{"compound": "rocksalt NaI", "system": "+2.4% biaxial strain in the (110) plane, other dimensions held", "method": "PET-OMat-S (machine-learned potential)", "energy relative to the unstrained cell [meV/atom]": 4.521, "mean in-plane stress, positive in tension [GPa]": 0.771}
{"compound": "Sr3Ge2As4", "space_group": "P2_1/c, #14", "system": "+2% biaxial strain in the (001) plane, other dimensions held", "method": "PET-MAD-S 1.6 (machine-learned potential)", "energy relative to the unstrained cell [meV/atom]": 6.493, "mean in-plane stress, positive in tension [GPa]": 1.819}